Computed values

## chalcopyrite BCuSe₂ (I-42d), (100) biaxial strain, ε = +1%
DFT-PBEsol results
conduction-band effective mass: 0.43 m_0

## tetragonal AlAuMg₂Te₄ (I-42m)
vdW-DF3-opt2 results
volume: 32.0 Å³/atom

## RbMgNaTe2 (I-4m2)
TM results
hole effective mass mh* harmonically averaged over directions: 0.807 m_0

## tetragonal LaPRu₂Si (I4mm)
PET-OMat-S (machine-learned potential) results
enthalpy of formation: -0.98 eV atom⁻¹

## hexagonal AgGe (P6/mmm)
SCAN results
volume: 20.1 Å³/atom

## monoclinic GeMg₂O₆Ti (C2/m), fixed Mg₂SnGeO₆ cell
DFT-HSE06 results
mean distance to the closest neighbouring atom: 1.961 angstrom
mean bond length between the Ti site and its 6 nearest neighbours: 1.982 angstrom

## TaPt3Se8 (C2/m), at 4 GPa
HSE06+D3(BJ) results
density of states within about 0.4 eV of the Fermi energy: 0.244 states/eV per atom

## tetragonal BiCuSr (P4/nmm)
PBEsol+D3(BJ) results
volume: 24.9 Å³/atom

## KVSe2O8 (C2/m)
SevenNet-l3i5 (machine-learned potential) results
volume: 16.1 Å³/atom

## Sc3Ni2Ag3 (P-62m)
SevenNet-l3i5 (machine-learned potential) results
volume: 17.7 Å³/atom

## rhombohedral Ag₃Cs₂FrSb₂ (R-3m)
DFT-PBEsol results
hole effective mass mh* harmonically averaged over directions: 0.636 m_0
Hill shear modulus: 7.45 GPa
E_VRH: 19.67 GPa
elastic stiffness constant C11: 27.91 GPa
elastic stiffness constant C12: 11.38 GPa

## rhombohedral InLuSe₂ (R3m)
DFT-PBEsol results
calculated VBM–CBM gap: 0.17 eV